crystal & space group & system & method & remark & result \\
\hline
diamond(100)-(2×1) with each dimer atom capped by one H & - & etch step (*C)2(*CH)CH + HCl(g) → (*C)(*CH)CHCl + *CH (HCl breaking the C-C back bond), supercell cross-section 1.01 nm² & r2SCAN+rVV10 & - & length of the newly formed C–Cl bond in the product 1.84 angstrom; length of the newly formed C–H bond in the product 1.05 angstrom \\
MgO & Fm-3m & Na on Mg's site next to interstitial H, charge -1, spin 1/2, about C3v symmetry, nucleus: O with 1 H at 2.00 Å and 6 Mg at 2.05 to 2.19 Å, 2.0 Å from the atom with the most spin & PBEsol on HSE06 geometries & this charge is never the stable one & ¹⁷O hyperfine coupling (A$_{xx}$ + A$_{yy}$ + A$_{zz}$)/3 -72.1 MHz; uniaxial hyperfine constant b of the oxygen-17 nucleus (A∥ = a + 2b) -16.0 MHz; nuclear quadrupole coupling constant of ¹⁷O -0.10 MHz; integrated spin magnetization in the atom's Voronoi volume 0.099 electrons \\